Relaxed structures from a DFT study of a Si dangling bond (backed by three N) near the interface of Si3N4 on the polar faces of GaN

They can include metastable forms and reference structures, such as a clean host or a free molecule. Learned potentials proposed many of the starting structures, and made any amorphous part.

A reaction's end (FGa75H21N146Si50, net moment 1 μB), relaxed in r2SCAN under constraints:
293
Lattice="11.4786 0 0 -0.4415 11.4701 0 -0.2932 -0.2245 23.9293" pbc="T T T"
H 7.261 10.303 0.017
N 10.169 1.238 0.439
N 0.046 6.634 0.539
N 9.194 4.406 0.679
N 1.694 0.438 0.836
N 7 1.968 0.792
N 3.842 2.717 0.836
N 0.775 3.576 0.829
N 6.14 4.99 0.764
N 3.072 5.796 0.849
N 2.175 8.858 0.837
N 10.548 9.641 0.776
N 4.309 11.089 0.778
N 8.319 7.359 0.925
N 5.285 8.078 0.913
N 7.429 10.41 1.007
Ga 8.745 2.502 1.244
Ga 10.144 7.846 1.341
Ga 9.243 10.979 1.311
Ga 6.535 0.274 1.439
Ga 0.411 1.685 1.351
Ga 5.699 3.172 1.4
Ga 10.958 4.88 1.412
Ga 4.789 6.272 1.447
Ga 1.771 7.05 1.394
Ga 0.852 10.187 1.374
Ga 3.381 0.9 1.45
Ga 2.589 4.083 1.452
Ga 7.86 5.565 1.453
Ga 3.93 9.334 1.488
Ga 7.014 8.621 1.552
N 0.365 1.748 3.33
N 8.804 2.508 3.264
N 10.976 4.837 3.333
N 10.117 7.851 3.305
N 9.23 10.942 3.292
N 6.541 0.199 3.394
N 3.481 0.953 3.4
N 5.661 3.263 3.363
N 2.581 4.018 3.39
N 7.883 5.554 3.376
N 4.818 6.315 3.396
N 1.704 7.088 3.357
N 3.918 9.367 3.411
N 0.824 10.126 3.353
N 7.012 8.616 3.459
Ga 1.689 0.454 3.981
Ga 10.1 1.242 3.986
Ga 7.02 1.998 3.953
Ga 3.908 2.739 4.02
Ga 0.812 3.515 3.99
Ga 9.219 4.27 3.977
Ga 6.115 5.027 4.021
Ga 3.032 5.808 4.003
Ga -0.049 6.604 4.016
Ga 8.361 7.339 4.012
Ga 2.131 8.87 4.02
Ga 10.54 9.652 3.97
Ga 7.465 10.432 4.001
Ga 5.24 8.091 4.057
Ga 4.352 11.162 4.051
N 10.101 1.228 5.949
N 7.014 1.991 5.925
N 0.819 3.515 5.945
N 9.223 4.278 5.928
N 10.536 9.651 5.93
N 1.694 0.461 5.954
N 3.907 2.748 5.971
N 6.123 5.035 5.96
N 3.028 5.808 5.954
N -0.059 6.586 5.96
N 8.351 7.348 5.953
N 5.234 8.098 5.989
N 2.136 8.879 5.966
N 7.461 10.418 5.953
N 4.35 11.164 5.994
Ga 6.567 0.212 6.595
Ga 3.452 0.969 6.617
Ga 0.387 1.735 6.619
Ga 8.77 2.495 6.581
Ga 5.68 3.246 6.588
Ga 2.583 4.024 6.602
Ga 10.987 4.791 6.587
Ga 7.893 5.556 6.561
Ga 4.794 6.303 6.601
Ga 1.718 7.091 6.596
Ga 10.11 7.883 6.598
Ga 7.012 8.629 6.573
Ga 3.902 9.375 6.609
Ga 0.815 10.156 6.618
Ga 9.223 10.915 6.605
N 8.765 2.5 8.533
N 5.672 3.24 8.539
N 10.999 4.793 8.538
N 7.886 5.569 8.496
N 4.795 6.292 8.545
N 1.723 7.092 8.534
N 10.116 7.908 8.547
N 7.003 8.631 8.515
N 3.898 9.36 8.547
N 6.554 0.198 8.555
N 3.451 0.971 8.571
N 0.395 1.732 8.591
N 2.583 4.022 8.557
N 0.823 10.153 8.588
N 9.221 10.913 8.565
Ga 9.211 4.304 9.124
Ga -0.048 6.604 9.136
Ga 8.34 7.358 9.118
Ga 5.24 8.087 9.138
Ga 10.092 1.231 9.192
Ga 6.999 1.982 9.185
Ga 3.904 2.753 9.216
Ga 0.839 3.517 9.241
Ga 6.135 5.02 9.155
Ga 3.019 5.804 9.198
Ga 2.14 8.864 9.221
Ga 7.45 10.401 9.184
Ga 4.324 11.145 9.172
Ga 1.713 0.447 9.281
Ga 10.552 9.684 9.282
N 9.203 4.343 11.046
N 8.35 7.38 11.031
N 10.069 1.245 11.131
N 6.147 4.987 11.104
N 3.01 5.804 11.142
N -0.054 6.637 11.054
N 5.25 8.05 11.073
N 4.282 11.097 11.107
N 6.998 1.964 11.151
N 3.901 2.76 11.169
N 0.833 3.53 11.236
N 2.151 8.835 11.176
N 7.435 10.397 11.151
N 1.723 0.431 11.263
N 10.56 9.746 11.313
Ga 6.481 0.158 11.71
Ga 8.779 2.567 11.693
Ga 10.965 4.87 11.65
Ga 7.876 5.626 11.711
Ga 4.803 6.254 11.703
Ga 10.097 7.9 11.728
Ga 7.003 8.59 11.699
Ga 3.937 9.286 11.749
Ga 5.673 3.221 11.774
Ga 1.68 7.053 11.815
Ga 3.495 0.967 11.861
Ga 0.356 1.714 11.851
Ga 2.608 4.055 11.924
Ga 9.132 11.003 11.866
Ga 0.935 10.106 12.008
H 3.77 1.121 13.441
H 0.212 1.523 13.387
N 6.106 -0.009 13.54
N 8.949 2.95 13.544
N 10.797 5.199 13.581
N 8.085 5.776 13.627
N 5.017 6.101 13.597
N 10 7.82 13.624
N 6.986 8.281 13.587
N 1.405 7.125 13.736
N 4.062 8.679 13.74
N 2.954 4.277 13.798
N 9.03 -0.01 13.926
N 5.583 3.133 13.861
H -0.011 4.535 14
N 1.572 9.812 13.954
H 6.554 3.382 14.085
Si 9.153 4.572 14.077
Si 8.404 7.419 14.144
H 4.266 9.616 14.123
Si 5.499 7.609 14.192
Si -0.216 6.836 14.26
H 0.453 2.66 14.448
Si 4.56 4.649 14.355
Si 2.387 8.332 14.48
H 9.329 10.963 14.477
Si 5.599 1.323 14.568
Si 6.963 11.168 14.611
Si 8.838 1.711 14.704
N 0.555 3.399 15.149
Si 0.897 10.594 15.247
N 7.259 1.368 15.271
Si 2.179 3.904 15.268
N 1.524 0.802 15.5
N 9.205 4.324 15.743
N 10.672 10.641 15.669
N 3.371 2.732 15.842
N 8.47 7.855 15.849
N 4.658 0.45 15.896
N 10.1 1.833 15.901
N 5.695 7.643 15.902
N 6.591 10.167 15.919
N -0.388 6.783 16.008
N 4.713 4.827 16.085
Si 10.615 3.456 16.168
N 2.807 8.033 16.167
Si -0.1 0.801 16.274
Si 3.024 1.171 16.274
H 9.045 5.113 16.356
N 1.958 5.248 16.405
Si 7.04 8.582 16.437
Si 9.805 7.579 16.892
Si 4.379 7.917 16.903
N 1.29 10.021 16.888
Si 5.273 10.856 16.912
Si 4.545 3.332 16.974
H 6.429 2.048 17.055
Si 0.5 5.749 17.149
Si 3.454 5.385 17.212
Si -0.363 10.192 17.291
N 4.25 9.571 17.524
N 11.073 4.205 17.608
Si 2.512 9.161 17.597
N 5.704 2.351 17.71
H 6.801 6.036 17.836
N 2.6 1.344 17.924
N 10.297 8.914 17.93
N -0.142 0.311 17.996
N 9.39 6.428 18.081
N 4.074 6.69 18.107
N 7.089 8.76 18.148
N 6.859 0.112 18.164
N 3.512 3.987 18.197
H 2.051 0.604 18.336
H 8.748 2.13 18.636
N 0.588 6.753 18.576
Si 7.92 5.984 18.789
Si 2.677 2.722 18.936
Si 7.375 10.353 18.876
Si 10.061 3.881 19.044
Si 5.919 1.264 19.143
N 9.643 2.199 19.114
N 8.352 4.417 19.324
N 2.107 8.842 19.328
Si 10.365 0.68 19.411
Si 10.559 6.508 19.368
N 8.98 10.67 19.497
Si 10.106 9.292 19.635
Si 6.501 8.119 19.715
Si 4.268 6.28 19.845
N 4.983 -0.067 19.943
Si 1.595 7.26 19.928
N 1.294 3.021 19.954
N 3.803 2.294 20.135
N 10.924 4.971 20.071
N 5.425 4.906 20.199
N 2.54 5.835 20.216
N 7.493 6.851 20.245
N 9.882 7.769 20.305
N 4.894 7.928 20.266
N 6.646 9.748 20.314
N 6.395 2.468 20.359
Si 7.123 4.022 20.432
N 2.14 0.314 20.501
Si 1.127 4.652 20.594
N -0.029 9.883 20.587
Si 1.718 10.057 20.576
Si 3.777 0.724 20.797
Si 4.893 3.361 20.76
Si 4.782 9.727 20.801
Si 1.133 1.595 21.045
N 10.991 0.932 21.128
H -0.389 10.696 21.104
N 0.677 7.361 21.528
Si 8.688 7.369 21.467
H 0.135 8.223 21.484
N 3.142 9.894 21.66
Si 7.262 10.09 21.913
N 8.37 0.283 22.146
N 7.391 4.266 22.166
N 0.789 4.833 22.315
N 8.208 8.743 22.322
N 4.525 3.625 22.423
N 9.552 6.025 22.362
N 5.535 10.146 22.401
H 7.571 0.822 22.502
N 4.081 0.931 22.475
Si 9.812 1.256 22.492
N 1.68 2.297 22.531
N 10.141 3.032 22.518
Si -0.158 6.24 22.633
Si 8.989 4.39 22.829
F 3.313 6.887 22.764
Si 5.81 4.729 22.924
Si 3.432 2.395 23.042
Si 0.392 3.353 23.033
Si 4.055 10.818 22.954
H 3.021 6.182 23.458
H 1.967 8.59 23.746
H 10.18 9.399 23.684
H 7.964 7.285 23.843
H 4.974 7.853 23.819

A reaction's end (FGa75H21N146Si50, net moment 1 μB), relaxed in r2SCAN:
293
Lattice="11.4786 0 0 -0.4415 11.4701 0 -0.2932 -0.2245 23.9293" pbc="T T T"
H 7.236 10.302 0.007
N 10.161 1.233 0.424
N 0.034 6.632 0.523
N 9.18 4.403 0.669
N 1.685 0.436 0.816
N 6.987 1.968 0.772
N 3.833 2.72 0.821
N 0.76 3.571 0.821
N 6.133 4.968 0.759
N 3.054 5.781 0.825
N 2.169 8.861 0.814
N 10.535 9.636 0.766
N 4.3 11.093 0.767
N 8.292 7.356 0.908
N 5.256 8.089 0.889
N 7.413 10.407 0.996
Ga 8.734 2.491 1.249
Ga 10.119 7.846 1.339
Ga 9.229 10.976 1.308
Ga 6.529 0.277 1.442
Ga 3.369 0.892 1.449
Ga 0.391 1.668 1.351
Ga 5.692 3.154 1.422
Ga 10.937 4.874 1.417
Ga 4.822 6.283 1.427
Ga 1.718 7.084 1.393
Ga 0.83 10.193 1.376
Ga 2.553 4.014 1.485
Ga 7.86 5.561 1.46
Ga 3.915 9.353 1.491
Ga 7.001 8.624 1.555
N 0.357 1.743 3.324
N 8.79 2.506 3.26
N 10.963 4.831 3.333
N 1.702 7.078 3.329
N 10.105 7.847 3.298
N 0.813 10.122 3.346
N 9.217 10.939 3.285
N 6.529 0.199 3.39
N 3.469 0.953 3.393
N 5.649 3.26 3.365
N 2.57 4.021 3.388
N 7.867 5.553 3.373
N 4.791 6.309 3.355
N 3.904 9.368 3.403
N 6.996 8.612 3.454
Ga 1.678 0.45 3.989
Ga 10.088 1.238 3.987
Ga 7.014 1.994 3.968
Ga 3.901 2.732 4.033
Ga 0.791 3.508 4.002
Ga 9.204 4.265 3.985
Ga 6.101 5.026 4.021
Ga 3.019 5.807 4.02
Ga -0.063 6.599 4.013
Ga 8.35 7.339 4.018
Ga 2.12 8.87 4.021
Ga 10.526 9.649 3.974
Ga 7.455 10.431 4.006
Ga 5.224 8.089 4.053
Ga 4.343 11.163 4.055
N 10.093 1.226 5.949
N 7.005 1.989 5.931
N 0.812 3.511 5.949
N 9.214 4.276 5.932
N 10.529 9.649 5.931
N 1.688 0.457 5.955
N 3.898 2.746 5.973
N 6.11 5.037 5.954
N 3.021 5.806 5.955
N -0.063 6.584 5.953
N 8.342 7.345 5.953
N 5.224 8.093 5.981
N 2.128 8.873 5.962
N 7.452 10.415 5.954
N 4.341 11.161 5.994
Ga 6.559 0.21 6.602
Ga 3.444 0.966 6.624
Ga 0.378 1.73 6.626
Ga 8.763 2.493 6.588
Ga 5.672 3.246 6.595
Ga 2.574 4.02 6.612
Ga 10.979 4.79 6.591
Ga 7.884 5.555 6.565
Ga 4.787 6.303 6.609
Ga 1.707 7.09 6.602
Ga 10.103 7.88 6.6
Ga 7.004 8.627 6.576
Ga 3.893 9.372 6.611
Ga 0.807 10.153 6.623
Ga 9.215 10.913 6.608
N 8.759 2.499 8.538
N 5.666 3.241 8.544
N 10.994 4.793 8.541
N 7.879 5.568 8.5
N 4.788 6.292 8.549
N 1.718 7.092 8.537
N 10.11 7.906 8.547
N 6.996 8.629 8.517
N 3.892 9.359 8.548
N 6.547 0.196 8.561
N 3.446 0.971 8.578
N 0.391 1.73 8.598
N 2.578 4.021 8.564
N 0.82 10.153 8.594
N 9.216 10.912 8.568
Ga 9.206 4.303 9.128
Ga -0.055 6.603 9.14
Ga 8.335 7.357 9.12
Ga 5.236 8.087 9.143
Ga 10.087 1.229 9.197
Ga 6.994 1.981 9.189
Ga 3.899 2.752 9.221
Ga 0.832 3.515 9.246
Ga 6.13 5.02 9.159
Ga 3.013 5.803 9.203
Ga 2.135 8.863 9.225
Ga 7.446 10.399 9.186
Ga 4.319 11.144 9.175
Ga 1.708 0.447 9.289
Ga 10.547 9.682 9.283
N 8.348 7.379 11.035
N 10.067 1.245 11.137
N 9.2 4.343 11.052
N 6.145 4.989 11.108
N 3.008 5.804 11.146
N -0.056 6.637 11.059
N 5.249 8.05 11.078
N 4.279 11.096 11.113
N 6.996 1.962 11.157
N 3.9 2.76 11.176
N 0.83 3.529 11.243
N 2.15 8.834 11.181
N 7.435 10.395 11.154
N 1.726 0.434 11.281
N 10.56 9.746 11.318
Ga 6.482 0.154 11.709
Ga 8.777 2.566 11.697
Ga 10.962 4.87 11.652
Ga 7.875 5.626 11.714
Ga 4.8 6.254 11.703
Ga 10.096 7.902 11.729
Ga 7.003 8.59 11.702
Ga 5.675 3.223 11.775
Ga 1.678 7.053 11.815
Ga 3.936 9.285 11.751
Ga 3.502 0.969 11.861
Ga 0.351 1.715 11.858
Ga 2.604 4.055 11.922
Ga 9.132 11.001 11.866
Ga 0.932 10.106 12.01
H 0.2 1.532 13.396
N 6.102 -0.027 13.538
H 3.844 1.145 13.456
N 8.946 2.951 13.551
N 10.796 5.199 13.587
N 8.085 5.776 13.632
N 5.013 6.1 13.6
N 10.002 7.819 13.628
N 6.988 8.28 13.593
N 1.407 7.123 13.74
N 4.064 8.676 13.745
N 2.953 4.269 13.798
N 9.023 -0.005 13.937
N 5.581 3.137 13.859
H -0.012 4.534 14.001
N 1.577 9.812 13.96
H 6.552 3.378 14.089
Si 9.152 4.571 14.08
Si 8.406 7.418 14.144
H 4.27 9.615 14.123
Si 5.5 7.606 14.191
Si 4.561 4.643 14.349
Si -0.213 6.835 14.26
H 0.442 2.658 14.447
Si 5.568 1.313 14.543
Si 2.389 8.332 14.479
H 9.321 10.965 14.48
Si 6.956 11.172 14.613
Si 8.824 1.711 14.708
N 0.551 3.391 15.154
Si 0.898 10.593 15.248
N 7.238 1.369 15.264
Si 2.176 3.895 15.262
N 1.519 0.801 15.499
N 9.204 4.327 15.749
N 10.673 10.636 15.674
N 3.368 2.727 15.845
N 4.649 0.441 15.897
N 10.089 1.831 15.91
N 5.699 7.639 15.904
N 8.476 7.856 15.853
N 6.589 10.166 15.921
N -0.38 6.786 16.013
N 4.714 4.822 16.082
Si 10.611 3.454 16.171
N 2.807 8.035 16.169
Si -0.106 0.8 16.27
Si 3.02 1.164 16.274
H 9.05 5.12 16.357
N 1.957 5.245 16.393
Si 7.043 8.582 16.433
Si 9.812 7.582 16.892
Si 4.38 7.92 16.896
N 1.295 10.029 16.894
Si 5.272 10.855 16.907
H 6.414 2.04 17.041
Si 4.542 3.329 16.972
Si 0.506 5.745 17.145
Si 3.453 5.383 17.193
Si -0.357 10.194 17.294
N 4.255 9.568 17.529
N 11.075 4.204 17.613
Si 2.517 9.162 17.593
N 5.7 2.347 17.709
H 6.82 6.038 17.827
N 2.596 1.341 17.925
N 10.315 8.909 17.939
N -0.142 0.313 17.996
N 9.407 6.431 18.085
N 4.067 6.687 18.094
N 7.098 8.761 18.145
N 6.867 0.112 18.162
N 3.501 3.992 18.192
H 2.046 0.601 18.334
H 8.761 2.133 18.611
N 0.616 6.733 18.587
Si 7.934 5.989 18.786
Si 2.668 2.724 18.924
Si 7.383 10.353 18.87
Si 10.068 3.879 19.049
Si 5.932 1.263 19.136
N 9.642 2.199 19.116
N 8.361 4.424 19.334
N 2.111 8.844 19.329
Si 10.366 0.679 19.408
Si 10.574 6.506 19.367
N 8.987 10.664 19.499
Si 10.119 9.29 19.641
Si 6.508 8.124 19.707
Si 4.288 6.279 19.812
N 4.984 -0.063 19.939
N 1.289 3.023 19.95
Si 1.616 7.263 19.931
N 3.788 2.307 20.135
N 5.434 4.894 20.145
N 10.933 4.972 20.081
N 7.503 6.858 20.238
N 4.898 7.928 20.248
N 2.578 5.856 20.279
N 9.91 7.764 20.316
N 6.646 9.752 20.307
N 6.393 2.47 20.359
Si 7.108 4.036 20.414
N 2.147 0.312 20.502
Si 1.131 4.649 20.599
N -0.021 9.881 20.599
Si 1.723 10.058 20.576
Si 4.891 3.368 20.733
Si 3.78 0.738 20.783
Si 4.788 9.732 20.789
Si 1.132 1.592 21.037
N 10.993 0.933 21.121
H -0.381 10.695 21.114
Si 8.695 7.373 21.46
H 0.184 8.235 21.522
N 0.717 7.364 21.559
N 3.144 9.87 21.666
Si 7.266 10.094 21.906
N 8.365 0.286 22.132
N 7.361 4.298 22.166
N 0.804 4.835 22.328
N 8.214 8.748 22.31
N 4.51 3.645 22.406
N 9.546 6.02 22.352
N 5.535 10.142 22.393
H 7.567 0.822 22.496
N 4.088 0.933 22.461
Si 9.811 1.249 22.487
N 1.677 2.301 22.523
N 10.128 3.037 22.504
Si -0.169 6.24 22.63
F 5.454 6.182 22.601
Si 8.974 4.394 22.828
Si 4.056 10.819 22.947
Si 3.426 2.387 23.028
Si 0.376 3.346 23.026
Si 5.816 4.649 22.955
H 2.724 5.518 23.732
H 1.926 8.64 23.72
H 10.169 9.398 23.673
H 7.939 7.287 23.827
H 5.017 7.909 23.799
